DFT results

FeC4PH12Br4 [F-43m]
functional: r2SCAN+rVV10
electron effective mass: 20.00 mₑ

GeNaS2 [P2/m]
functional: r²SCAN
theoretical band-gap energy: 1.38 eV

BaCaP2Pd2 [P-3m1]
functional: r²SCAN
unscreened Drude plasma frequency ħω_p: 4.76 eV
unscreened plasma energy (minimum over polarisation directions): 1.30 eV
ħω of the lowest plasmon: 3.34 eV
transparency window width above the plasmon energy: 0.00 eV
Q_LSP (−ε′/ε″) at 633 nm: 0.04
absorptance averaged over the solar spectrum in the opaque limit: 48 %

ZrAgIn [P63/mmc]
functional: r²SCAN
per-atom electron population of the occupied In(5p) states: 2.6
band center ε_5p − EF of occupied In states: -2.58 eV

C2GaV5 [Immm]
functional: r²SCAN
spectral reflectance R(λ) at 450 nm: 53 %
spectral reflectance R(λ) at 550 nm: 53 %
spectral reflectance R(λ) at 633 nm: 55 %
spectral reflectance R(λ) at 650 nm: 56 %

Cl6CsKRh [P312]
functional: r2SCAN+rVV10 shifted to the HSE06 gap
no(589 nm): 2.00
n (E ∥ c, λ = 589 nm): 2.43

NaHBrCl [Cm]
functional: r2SCAN+rVV10
hole effective mass mh* at 7° from [100]: 1.4 mₑ
hole effective mass along b: 3.2 mₑ
mh at 7° to the (001) plane normal: 14 mₑ

AuPd4Ti4 [I4/mmm]
functional: r²SCAN
density of states at the Fermi level with spin-orbit coupling: 0.90 per eV per atom

BiKLi6O6 [R-3m]
functional: r²SCAN
electric field gradient (EFG) Vzz at potassium nuclei: -0.85 ×10²¹ V/m²
η of the EFG at K: 0.00
K quadrupolar coupling magnitude: 1.24 MHz
position of the highest-frequency peak in the potassium NQR spectrum: 0.618 MHz
electric field gradient (EFG) Vzz at lithium nuclei: 0.191 ×10²¹ V/m²
η of the EFG at Li: 0.19

CdO6PuRb2 [Fm-3m]
functional: r²SCAN
unscreened Drude plasma frequency ħω_p: 1.93 eV
ħω of the lowest plasmon: 1.12 eV
transparency window width above the plasmon energy: 1.11 eV
absorptance averaged over the solar spectrum in the opaque limit: 77 %
visible transmittance T_vis at a film thickness of 10 nm: 80 %
mean imaginary part of the interband dielectric function from 800 to 2500 nm: 2.6

BaIn5Sc4 [P4/mmm]
functional: r²SCAN
ΔHf: -0.50 eV/atom

Ba2SiZn [Amm2]
functional: r²SCAN
N(EF): 0.30 per eV per atom

Bi2MoSc6 [P-62m]
functional: r²SCAN
Bi quadrupolar coupling magnitude: 3.57 MHz
position of the highest-frequency peak in the bismuth NQR spectrum: 0.596 MHz

Au4CaY2Zn [R-3m]
functional: r²SCAN
imaginary part of the interband dielectric function at 3 eV: 7.1
imaginary part of the interband dielectric function at 5 eV: 5.6

AgPd2Se3 [P-3m1]
functional: r²SCAN
elastic stiffness C11: 102 GPa
elastic stiffness C12: 44.7 GPa
elastic stiffness C13: 49.9 GPa
elastic stiffness C33: 70.8 GPa
elastic stiffness C44: 17.9 GPa
elastic stiffness C14: 10.2 GPa

Al5BaIr2 [Immm]
functional: r²SCAN
ε1 at 633 nm: -3.2
imaginary part of the dielectric function at 633 nm: 10

ZrCl4 (zirconium tetrachloride) [Pca2_1]
functional: r2SCAN+rVV10
hydrostatic pressure coefficient of the energy gap: -113 meV/GPa
theoretical ∂Eg/∂(ln V): 1.45 eV
theoretical dE_g^dir/d ln V: 1.54 eV
bulk modulus B: 12.8 GPa

CsRb3Bi2O5 [Cm]
functional: r2SCAN+SOC
valence-band spin splitting: 8 meV
valence-band linear Rashba/Dresselhaus spin-splitting coefficient: 0.06 eV Å
energy separation of the spin-split conduction bands: 120 meV

BaSm2Te4 [Pnma]
functional: r2SCAN+rVV10
hole mass along the a-axis: 0.27 mₑ
hole effective mass along the c axis: 0.95 mₑ
hole effective mass along b: 1.5 mₑ

Ba7BiSb2O2 [I4/mmm]
functional: r2SCAN+rVV10
Ba–O nearest-neighbor distance: 2.67 angstrom
Ba–Sb nearest-neighbor distance: 3.47 angstrom
Ba–Bi nearest-neighbor distance: 3.77 angstrom

Zr4Cr4MnFe3 [Amm2]
functional: r²SCAN
volume per atom: 15.8 Å^3/atom

Al3Cu2Mn2 [Cmmm]
functional: r²SCAN
magnetization M: 0.00 μ_B/atom

C12H16Cs2N12O16Zn [C2/m]
functional: r2SCAN+rVV10
electric field gradient (EFG) Vzz at cesium nuclei: 7.62 ×10²¹ V/m²
η of the EFG at Cs: 0.50
Cs quadrupolar coupling magnitude: 0.632 MHz
position of the highest-frequency peak in the cesium NQR spectrum: 0.132 MHz
electric field gradient (EFG) Vzz at zinc nuclei: 1.60 ×10²¹ V/m²
η of the EFG at Zn: 0.64

BiHInRb2 [P2_1/m]
functional: r2SCAN+rVV10
theoretical band-gap energy: 0.00 eV